First-principles data

When the reaction [C4H9S]* + HfCp(NMe2)3 → NMe2* + [C4H9S]Hf(C5H5)(NMe2)2 (HfCp(NMe2)3 = (cyclopentadienyl)tris(dimethylamido)hafnium) at a full inhibitor layer of butanethiol (bound by BuSH + OH* → C4H9S* + H2O; 3.3 per nm²), less one molecule per cell, on amorphous HfO2 with 6.7 OH per 100 Å² of surface (1.19 nm² cell) is calculated with rev-vdW-DF2//r2SCAN+rVV10 (remark: not checked against measurements; from a constrained structure, not a true saddle; one patch of a glass that a learned potential made; the constraint may raise the top; the products lie above the transition state), the apparent activation energy relative to the separated reactants is 0.76 eV.

When the reaction MoO2Cl2 → MoOCl2* + O* at a full inhibitor layer of 3-hexyne (bound by hexyne → C6H9* + ½ H2; 3.2 per nm²) on Ru(0001) (clean surface) (1.57 nm² cell) is calculated with rev-vdW-DF2//r2SCAN+rVV10 (remark: not checked against measurements; from a constrained structure, not a true saddle; the inhibitors move aside, over an unknown barrier; the top may be a constrained point on the way into the layer), the apparent activation energy relative to the separated reactants is 0.63 eV and the transition-state energy difference between the inhibited and uninhibited surfaces (inhibited − uninhibited, each at its best site) is 3.15 eV.

When the reaction [C2H3O2]* + Ru(chd)(CO)3 → [C2H3O2]Ru(chd)(CO)2* + CO (Ru(chd)(CO)3 = tricarbonyl(1,3-cyclohexadiene)ruthenium) at a full inhibitor layer of acetic acid (bound by AcOH + OH* → C2H3O2* + H2O; 3.4 per nm²) on amorphous SiO2 with 4.1 OH per 100 Å² of surface (1.45 nm² cell) is calculated with ωB97M-V//r2SCAN+rVV10 (remark: not checked against measurements; from a constrained structure, not a true saddle; one patch of a glass that a learned potential made; the slab has a lower form), the apparent activation energy relative to the separated reactants is 0.91 eV and the surface reaction barrier starting from the adsorbed state is 1.71 eV.

We ran rev-vdW-DF2//r2SCAN+rVV10 on the reaction O-H* + GaMe3 → O-GaMe2* + CH4 (GaMe3 = trimethylgallium) at a full inhibitor layer of (dimethylamino)trimethylsilane (bound by SiMe3(NMe2) + H* → SiC3H9* + C2H7N; 2.7 per nm²) on amorphous Al2O3 with 7.2 OH per 100 Å² of surface (1.11 nm² cell) (remark: not checked against measurements; one patch of a glass that a learned potential made; the slab has a lower form) and found that its apparent activation energy relative to the separated reactants is 0.47 eV, its surface reaction barrier starting from the adsorbed state is 1.01 eV, its transition-state energy difference between the inhibited and uninhibited surfaces (inhibited − uninhibited, each at its best site) is 1.14 eV, its E(adsorbed products) − E(separated reactants) is -1.27 eV and its net reaction energy with reactants and products at infinite separation is -1.14 eV.

When the reaction O-[C4H12NSi]* + Hf(NMe2)4 → O-Hf(NMe2)3* + [C4H12NSi]NMe2* (Hf(NMe2)4 = tetrakis(dimethylamido)hafnium) at a full inhibitor layer of bis(dimethylamino)dimethylsilane (bound by SiMe2(NMe2)2 + H* → SiC4H12N* + C2H7N; 2.3 per nm²), less one molecule per cell, on hydroxylated monoclinic ZrO2 (-111) surface with a bridging OH density of 4.5 nm⁻² (1.33 nm² cell) is calculated with HSE06-D3(BJ)//r2SCAN+rVV10 (remark: not checked against measurements; an unconfirmed saddle), the apparent activation energy relative to the separated reactants is 1.80 eV and the surface reaction barrier starting from the adsorbed state is 3.90 eV.

We ran ωB97M-V//r2SCAN+rVV10 on the reaction N-H* + Ru(tmm)(CO)3 → N-Ru(CO)3(tmm·H)* (Ru(tmm)(CO)3 = tricarbonyl(trimethylenemethane)ruthenium) at a full inhibitor layer of methanesulfonic acid (bound by MeSO3H + NH2* → CH3SO3* + NH3; 3.4 per nm²) on amorphous Si3N4 with 4.3 NH2 and 4.3 NH per nm² (1.16 nm² cell) (remark: not checked against measurements; a higher saddle may lie on the way; from a constrained structure, not a true saddle; its edge-sharing tetrahedra may be unusually reactive; one patch of a glass that a learned potential made; the slab has a lower form; the true top may be higher) and found that its apparent activation energy relative to the separated reactants is 2.25 eV, its surface reaction barrier starting from the adsorbed state is 2.99 eV and its transition-state energy difference between the inhibited and uninhibited surfaces (inhibited − uninhibited, each at its best site) is 1.70 eV.

When the reaction Mo(PhEt)2 → C16H19Mo* + H* (by C-H scission; Mo(PhEt)2 = bis(ethylbenzene)molybdenum) at a full inhibitor layer of aniline (bound by aniline → C6H6N* + ½ H2; 2.0 per nm²), less one molecule per cell, on W(110) (clean surface) (1.48 nm² cell) is calculated with r2SCAN+rVV10 (remark: not checked against measurements; a structure isn't fully relaxed), the apparent activation energy relative to the separated reactants is -3.15 eV, the transition-state energy difference between the inhibited and uninhibited surfaces (inhibited − uninhibited, each at its best site) is 0.75 eV and the E(adsorbed products) − E(separated reactants) is -3.59 eV.

When the reaction Si2Cl6 → Si(SiCl3)Cl2* + Cl* at a full inhibitor layer of butanethiol (bound by BuSH → C4H9S* + ½ H2; 6.1 per nm²) on bare Cu(111) (1.48 nm² cell) is calculated with rev-vdW-DF2//r2SCAN+rVV10 (remark: not checked against measurements; a surface atom is drawn up, over an unknown barrier; from a constrained structure, not a true saddle; its electronic state is in doubt), the apparent activation energy relative to the separated reactants is 2.11 eV, the surface reaction barrier starting from the adsorbed state is 2.45 eV and the transition-state energy difference between the inhibited and uninhibited surfaces (inhibited − uninhibited, each at its best site) is 1.85 eV.